Calculated properties

Y6P2Te3S (C2/m) was studied in r²SCAN+rVV10, where its mean Bader charge (Y) equals 1.72 e, its mean Bader charge (P) equals -2.14 e, its mean Bader charge (Te) equals -1.42 e and its mean Bader charge (S) equals -1.75 e.
Rb2KTlF6 (P21/c) was studied in r2SCAN, where its mean Bader charge (Rb) equals 0.91 e, its mean Bader charge (K) equals 0.89 e, its mean Bader charge (Tl) equals 1.91 e and its mean Bader charge (F) equals -0.77 e.
Within r²SCAN+rVV10, SnRbSbSe3 (P2_1/m) is found to have a mean Bader charge (Rb) of 0.81 e, a mean Bader charge (Sn) of 0.71 e, a mean Bader charge (Sb) of 1.07 e and a mean Bader charge (Se) of -0.86 e.
TlBi3V2O10 (P1) was studied in r2SCAN, where its mean Bader charge (Tl) equals 0.80 e, its mean Bader charge (Bi) equals 2.01 e, its mean Bader charge (V) equals 2.24 e and its mean Bader charge (O) equals -1.13 e.
Within r2SCAN, intermetallic V3MoRh2 (Cmmm) is found to have a mean Bader charge (V) of 0.98 e, a mean Bader charge (Mo) of -0.50 e and a mean Bader charge (Rh) of -1.23 e.
Within r2SCAN, intermetallic HoIn (Pm-3m) is found to have a mean Bader charge (Ho) of 1.27 e and a mean Bader charge (In) of -1.27 e.
Within r2SCAN, intermetallic ZrTi2Ni (Cmcm) is found to have a mean Bader charge (Zr) of 0.91 e, a mean Bader charge (Ti) of 0.67 e and a mean Bader charge (Ni) of -2.24 e.
intermetallic Y4Fe2Ga5 (P2/m) was studied in r2SCAN, where its mean Bader charge (Y) equals 1.60 e, its mean Bader charge (Fe) equals -0.74 e and its mean Bader charge (Ga) equals -0.99 e.